First-principles data

Calculations on a freestanding sheet of VWS2Se2 with GGA-PBEsol (remark: doubtful) yield a work function of 5.77 eV.

With BLYP+D4, we obtain for a neutral As-on-Sb antisite ($\mathrm{As_{Sb}}$) (site 3 of 3) in trigonal Al$_2$AsSb in P3m1 (simulation box of 48 atoms) a theoretical widest gap near the Fermi level of 0.525 eV and a theoretical gap between filled and empty levels of 0.525 eV.

With GGA-PBEsol, we obtain for orthorhombic MnFe$_2$Co$_3$P$_3$ in Amm2 (remark: doubtful: the average over energy may be far from the value at the Fermi level itself, and can even change the other way) a density of states within about 0.4 eV of the Fermi level of 0.638 states/eV per atom and a spin polarisation near the Fermi level of -41.52 %.

Calculations on orthorhombic Cd$_2$Zn$_2$SeS$_3$ in Fmm2 with PET-OMat-S+D3(BJ) (machine-learned potential) yield a formation energy of -0.72 eV/atom.